Computed values

RbHg2S2Br (space group P21/m); r²SCAN+rVV10; E_f -0.74 eV atom⁻¹
Ca2YMgS4 (space group No. 10); r²SCAN; E_f -2.16 eV atom⁻¹
La6As3Se2S (space group No. 12); r²SCAN+rVV10; E_f -2.13 eV atom⁻¹
Sr2Pt3In5 (space group No. 36); r²SCAN; E_f -0.75 eV atom⁻¹
BaCuBe2F8 (space group No. 12); r²SCAN+U; E_f -3.29 eV atom⁻¹
ScPt2Cu (space group No. 139); r²SCAN; E_f -0.92 eV atom⁻¹
ScPO4·2H2O (space group No. 14); r²SCAN; E_f -2.10 eV atom⁻¹ [experimental value: formation enthalpy -2421 kJ/mol for ScPO4(H2O)2 (298 K)]
AgCuO2 (space group No. 47); r²SCAN; E_f -0.48 eV atom⁻¹
NbN (space group I41md); r²SCAN; E_f -1.30 eV atom⁻¹ [experimental value: NbN (phase not stated): formation enthalpy -59 kcal/mol, or -1.28 eV/atom (298 K)]
C19H8AuCl10Tl (space group No. 2); r²SCAN+rVV10; E_f -0.05 eV atom⁻¹
TaPd6Au5 (space group No. 65); r²SCAN; E_f -0.26 eV atom⁻¹
TlCe(CO3)2 (space group C2/c); r²SCAN+U; E_f -2.16 eV atom⁻¹
Tl3AgMn2Cl9 (space group No. 164); r²SCAN+U+rVV10; E_f -1.25 eV atom⁻¹
face-centered cubic Zr; r²SCAN; E_f 0.07 eV atom⁻¹
Cs2LiPS4 (space group No. 70); r²SCAN+rVV10; E_f -1.19 eV atom⁻¹
RbMnCrF6 (space group No. 149); r²SCAN+U; E_f -3.05 eV atom⁻¹
Sn2BiSb2 (space group No. 166); r²SCAN+rVV10; E_f 0.03 eV atom⁻¹
GdYbAgS3 (space group No. 12); r²SCAN; E_f -1.78 eV atom⁻¹
WPt3 (space group No. 59); r²SCAN; E_f -0.29 eV atom⁻¹
K2Zn3AlF12 (space group No. 166); r²SCAN; E_f -2.86 eV atom⁻¹
Cs4NdAc3S8 (space group No. 166); r²SCAN+rVV10; E_f -2.17 eV atom⁻¹
LiAcRuH6 (space group P-6m2); r²SCAN; E_f -0.47 eV atom⁻¹
V3O4F2 (space group No. 7); r²SCAN+U; E_f -2.72 eV atom⁻¹
CsVN2 (space group Fd-3m); r²SCAN; E_f -0.96 eV atom⁻¹
BaBiSe3 (space group No. 12); r²SCAN+rVV10; E_f -1.12 eV atom⁻¹
NbRh3Ga2 (space group P4/mmm); r²SCAN; E_f -0.69 eV atom⁻¹
C16H12Cl3FeN2O2 (space group No. 2); r²SCAN+rVV10; E_f -0.19 eV atom⁻¹
Y12Fe6Sn (space group No. 204); r²SCAN; E_f -0.04 eV atom⁻¹
ZrRh5In2 (space group I4/mmm); r²SCAN; E_f -0.54 eV atom⁻¹
TiRh5Ga2 (space group No. 139); r²SCAN; E_f -0.67 eV atom⁻¹
C12H20CuN12Na2O18 (space group No. 2); r²SCAN+rVV10; E_f -0.86 eV atom⁻¹
Mg3CuGa3Ge2 (space group No. 189); r²SCAN; E_f -0.14 eV atom⁻¹